chalcopyrite-type CuPN₂ by HSE06 hybrid DFT → V/N 9.6 Å^3/atom
tetragonal V₂Ir (space group I4/mmm) by HSE06 hybrid DFT → calculated energy gap 0.00 eV [measured: V2Ir (phase not stated): band gap = 0 eV (a metal, no gap)]
monoclinic C₄F₁₂O₅Sb₂ (space group C2/c) by HSE06+D3(BJ) → wavenumber of the lowest-lying optical phonon at the Brillouin zone centre (negative if imaginary) 26.34 cm^-1
C22I14 (space group C2/m) by ωB97X → calculated energy gap 6.41 eV
Mg2ZrTiIr2Zn2 (space group P-4m2) by r2SCAN meta-GGA → V/N 16.0 Å^3/atom
Sn2Pb2SSe3 (space group P3m1), at 4.5 GPa by TASK → conduction-band effective mass 0.21 m_e
Br (space group I4/mmm) by r2SCAN+D3(BJ) → D_calc 4.658 g/cm3, mean nearest-neighbor separation 2.843 Å, length of lattice vector a 2.843 Å, c 7.050 Å, minimum nearest-neighbour distance for Br 2.843 Å [measured: Br (solid, Cmce): density = 3.937 g/cm³ (solid at melting point)]
Hf4GaGeB2 (space group P-6m2) by OFR2 → average DOS within approximately ±0.2 eV of the Fermi level 0.478 states/eV per atom
monoclinic KRb₅Au₂Br₄ (space group C2/m) by r2SCAN meta-GGA → arithmetic mean of the Voigt and Reuss shear moduli 6.66 GPa, Young's modulus (Voigt–Reuss–Hill average) 17.13 GPa, Voigt-Reuss-Hill Poisson ratio ν_VRH 0.286, longitudinal wave velocity of the polycrystalline aggregate 2.358 km/s, transverse sound velocity vt of the polycrystalline aggregate 1.292 km/s
monoclinic AgCu₂Sn₅ (space group Cm) by PET-OMat-S (machine-learned potential) (remark: doubtful: it relaxed to a cell whose proportions differ from the given one's by over 8%) → E_f 0.07 eV/atom
Ca2LiZn3Al4 (space group P-4m2) by MACE-MPA-0 (machine-learned potential) → wavenumber of the lowest-lying optical phonon at the Brillouin zone centre (negative if imaginary) 76.02 cm^-1
AgInTe2 (space group P3m1), +1.6% biaxial strain in the (0001) plane, other dimensions held by MACE-MPA-0 (machine-learned potential) → strain energy per atom 4.108 meV per atom, average in-plane stress (σxx + σyy)/2 (tensile > 0) 1.131 GPa